amorphous InGaZnO4 (cooled at 3 K/ps), O atom (neighbours In at 2.08 Å (which has 5 O), In at 2.10 Å (4 O), In at 2.17 Å (6 O); 2.85 Å from the defect) at an O vacancy (charge 0; the missing O was bonded to 1 In, 1 Ga and 2 Zn; nearest metals Ga at 1.7 Å, Zn at 1.7 Å, In at 2.6 Å, Zn at 2.8 Å and Ga at 3.7 Å), 1 eV broadening, energy scale calibrated to ZnO's measured peak / LAK with a full core hole on r²SCAN geometries (remark: not checked against measurements; a learned potential made the glass) / peak cross-section of the O K-edge absorption (1st of 3 peaks) 1.06 Mb / peak cross-section of the O K-edge absorption (2nd of 3 peaks) 0.65 Mb / peak cross-section of the O K-edge absorption (3rd of 3 peaks) 0.47 Mb